Computed values

InGaZnO4 (amorphous, low density, 4.75 g/cm³), O atom (bonded to 1 Ga and 2 Zn at 1.80 to 1.97 Å), defect-free, quenched sample 4 / HSE06 on r²SCAN geometries (remark: such values missed their lab check; a learned potential made the glass) / ¹⁷O quadrupole coupling constant (C_Q): 4.76 MHz